beta-Si3N4 in P63/m, Zr_Si center, charge 0, atom: N with 3 Si at 1.76 to 1.77 Å and 1 Zr at 2.83 Å, 2.8 Å from the defect
functional: r2SCAN
net Bader charge on N in the ground state: -2.31 e
shift in the QTAIM atomic charge of N from its value in the defect-free crystal: 0.00 e